DFT results

Compound	System	Functional	Remark	Carbon-13 contact hyperfine coupling [MHz]	Dipolar part of the ¹³C hyperfine interaction, (A∥ − A_iso)/2 [MHz]
4H-carborundum	nitrogen in an interstitial position (N_i), 4H polytype, charge +2, spin 1/2, about Cs symmetry, nucleus: C with 1 N at 1.27 Å and 2 Si at 1.90 Å, 1.27 Å from the atom with the most spin	r2SCAN on HSE06 geometries	in a test radical the isotropic part was over 25% off the all-electron value	-15.3	20.8